1. galena (PbS), Bi$_{\mathrm{S}}$: DD-RSH-CAM (remark: this method missed its lab check) highest thermodynamically stable charge state 0.00 e, minimum stable charge q$_{min}$ -1 e
2. tetragonal magnesium zinc selenide MgZnSe$_{2}$ (P$\bar{4}$m2), Zr$_{\mathrm{Zn}}$, ordered alloy: r²SCAN+rVV10 with HSE06 band edges highest thermodynamically stable charge state 2 e, minimum stable charge q$_{min}$ 0.00 e
3. luzonite Ga$_{3}$AlAs$_{4}$ (P$\bar{4}$3m), Au$_{\mathrm{Ga}}$, ordered alloy: DD-RSH-CAM (remark: a lower state may be missing) highest thermodynamically stable charge state 0.00 e
4. triclinic Ge$_{4}$SeS$_{3}$ (P$\bar{1}$), F$_{\mathrm{S}}$, ordered compound, not a random alloy, Wyckoff site 2i, 3 × Ge at d$_{avg}$ = 2.44 Å: r²SCAN+rVV10 with HSE06 band edges (remark: this method missed its lab check) highest thermodynamically stable charge state 1 e, minimum stable charge q$_{min}$ -1 e
5. ceria (CeO$_{2}$) (Fm$\bar{3}$m), La$_{\mathrm{Ce}}$: r²SCAN with HSE06 band edges (remark: a further charge may be stable; this method missed its lab check) highest thermodynamically stable charge state 1 e, minimum stable charge q$_{min}$ -1 e
6. rhombohedral BaTiO$_{3}$ (R3m), As$_{\mathrm{O}}$: DD-RSH-CAM (remark: this method missed its lab check) highest thermodynamically stable charge state 7 e
7. orthorhombic Sb2Se3 (Pnma), Pt on Sb's site, on the 4c site with 6 Se neighbours at a mean 2.95 Å: r²SCAN+rVV10 with HSE06 band edges (remark: a charge may not be stable) highest thermodynamically stable charge state 3 e, minimum stable charge q$_{min}$ -3 e
8. Al2SbAs (P-4m2), interstitial Mn, an ordered alloy: HSE06 (remark: a lower state may be missing; a further charge may be stable; this method missed its lab check) highest thermodynamically stable charge state 2 e, minimum stable charge q$_{min}$ 0.00 e
9. InAl3As4 (P-43m), Fe on In's site, an ordered alloy: HSE06 (remark: this method missed its lab check) highest thermodynamically stable charge state 0.00 e, minimum stable charge q$_{min}$ -1 e
10. cubic gallium aluminum arsenide Ga$_{7}$AlAs$_{8}$ (F$\bar{4}$3m), Ir$_{\mathrm{Ga}}$, ordered compound, not a random alloy, Wyckoff site 4a, 4 × As at d$_{avg}$ = 2.46 Å: HSE06 (remark: a charge may not be stable) highest thermodynamically stable charge state 2 e
11. cubic gallium aluminum phosphide Ga$_{3}$AlP$_{4}$ (P$\bar{4}$3m), Ti$_{\mathrm{i}}$, ordered alloy: r²SCAN with HSE06 band edges (remark: a lower state may be missing; a charge may not be stable) highest thermodynamically stable charge state 4 e, minimum stable charge q$_{min}$ -1 e
12. cubic magnesium cadmium telluride Mg$_{3}$CdTe$_{4}$ (P$\bar{4}$3m), Ta$_{\mathrm{Mg}}$, ordered alloy: r²SCAN+rVV10 with HSE06 band edges highest thermodynamically stable charge state 3 e, minimum stable charge q$_{min}$ -1 e
13. cubic Al$_{8}$SbAs$_{7}$ (F$\bar{4}$3m), Cl$_{\mathrm{i}}$, ordered alloy: DD-RSH-CAM (remark: a lower state may be missing; this method missed its lab check) highest thermodynamically stable charge state 1 e, minimum stable charge q$_{min}$ -1 e
14. cubic SrTiO$_{3}$ (Pm$\bar{3}$m), Nb$_{\mathrm{Sr}}$: r²SCAN with HSE06 band edges (remark: a further charge may be stable) highest thermodynamically stable charge state 3 e
15. C-type Sc$_{2}$O$_{3}$, N$_{\mathrm{i}}$: r²SCAN with HSE06 band edges (remark: a lower state may be missing; a further charge may be stable) highest thermodynamically stable charge state 3 e
16. ScAl7N8 (Cm), B on Sc's site, an ordered alloy: DD-RSH-CAM (remark: a charge may not be stable; the carriers may be the host's own) highest thermodynamically stable charge state 2 e
17. monoclinic HfO$_{2}$, In$_{\mathrm{Hf}}$: DD-RSH-CAM (remark: a further charge may be stable; this method missed its lab check) highest thermodynamically stable charge state 2 e
18. wurtzite CdS (P6$_{3}$mc), Be$_{\mathrm{Cd}}$: DD-RSH-CAM (remark: a further charge may be stable) highest thermodynamically stable charge state 2 e, minimum stable charge q$_{min}$ 0.00 e
19. α-Bi$_{2}$Te$_{3}$, Si$_{\mathrm{Bi}}$: DD-RSH-CAM (remark: a further charge may be stable; this method missed its lab check) highest thermodynamically stable charge state 1 e, minimum stable charge q$_{min}$ -1 e
20. paraguanajuatite (Bi$_{2}$Se$_{3}$), Mg$_{\mathrm{i}}$: r²SCAN+rVV10 with HSE06 band edges (remark: a further charge may be stable; a lower state may be missing; this method missed its lab check) highest thermodynamically stable charge state 2 e, minimum stable charge q$_{min}$ 0.00 e
21. alpha-Ga$_{2}$O$_{3}$, Ir$_{\mathrm{Ga}}$: HSE06 highest thermodynamically stable charge state 3 e, minimum stable charge q$_{min}$ 0.00 e
22. cubic Zn$_{4}$SeS$_{3}$ (P$\bar{4}$3m), Mo$_{\mathrm{Zn}}$, ordered alloy: r²SCAN with HSE06 band edges highest thermodynamically stable charge state 2 e, minimum stable charge q$_{min}$ -1 e
23. cubic indium aluminum phosphide InAl$_{3}$P$_{4}$ (P$\bar{4}$3m), Rh$_{\mathrm{Al}}$, ordered alloy: HSE06 (remark: a charge may not be stable) highest thermodynamically stable charge state 2 e
24. InAlP2 (P-4m2), Cl on P's site: r²SCAN with HSE06 band edges (remark: a further charge may be stable) highest thermodynamically stable charge state 2 e, minimum stable charge q$_{min}$ 0.00 e
25. hafnium zirconium oxide HfZrO$_{4}$ (P2$_{1}$), Ca$_{\mathrm{Hf}}$, ordered alloy: HSE06 (remark: a further charge may be stable) highest thermodynamically stable charge state 0.00 e, minimum stable charge q$_{min}$ -2 e
26. Y$_{3}$Al$_{5}$O$_{12}$ garnet, Mg$_{\mathrm{Y}}$: DD-RSH-CAM (remark: a further charge may be stable; this method missed its lab check) highest thermodynamically stable charge state 2 e
27. rhombohedral Bi$_{3}$SbTe$_{6}$ (R$\bar{3}$m), F$_{\mathrm{i}}$, ordered alloy: r²SCAN+rVV10 with HSE06 band edges (remark: a lower state may be missing; a charge may not be stable; a further charge may be stable; this method missed its lab check) highest thermodynamically stable charge state 1 e, minimum stable charge q$_{min}$ -1 e
28. cristobalite-like GeSe$_{2}$ (I$\bar{4}$2d), N$_{\mathrm{i}}$: r²SCAN+rVV10 with HSE06 band edges (remark: a lower state may be missing; a further charge may be stable) highest thermodynamically stable charge state 1 e, minimum stable charge q$_{min}$ -1 e
29. zinc-blende ZnS (F-43m), interstitial P: HSE06 (remark: a lower state may be missing; a further charge may be stable; this method missed its lab check) highest thermodynamically stable charge state 3 e, minimum stable charge q$_{min}$ -1 e
30. cubic AlP, Cd$_{\mathrm{Al}}$: r²SCAN with HSE06 band edges (remark: a further charge may be stable; this method missed its lab check) highest thermodynamically stable charge state 0.00 e, minimum stable charge q$_{min}$ -1 e
31. YAl3N4 (Cm), vanadium (V, which isn't a vacancy) on Al's site, an ordered alloy, on the 2a site with 4 N neighbours at a mean 1.95 Å: DD-RSH-CAM (remark: this method missed its lab check) highest thermodynamically stable charge state 2 e, minimum stable charge q$_{min}$ -1 e
32. rhombohedral LaAlO3 (R-3c), Ca on Al's site: HSE06 (remark: the carriers may be the host's own; a charge may not be stable; a further charge may be stable; not checked against measurements) highest thermodynamically stable charge state 1 e